| formula | symmetry | case | theory | remark | result |
|---|---|---|---|---|---|
| ScNbN2 | P63/mmc, #194 | - | r²SCAN | doubtful: the gap is so narrow that the bands may be crossed or inverted | calculated direct band gap 0.064 eV |
| Sr2Pt4CuAl3 | P-4m2 | Ga substituting for Al (4-fold site), 1 in 12 | r²SCAN+rVV10+SOC | - | N(E) within ~0.4 eV of E_F 0.429 states/eV per atom |
| LaRh2P2 | I4/mmm | (100) surface, 6.2 Å film | r²SCAN+SOC | - | N(E) within ~0.2 eV of E_F 0.738 states/eV per atom |
| Sc8Bi3AsTe4 | R-3m, #166 | neutral Bi on the Te site (site 2 of 2), 32-atom cell, from the pure elements | BEEF-vdW | doubtful: it includes the strain energy of another functional's geometry | defect formation energy 1.00 eV |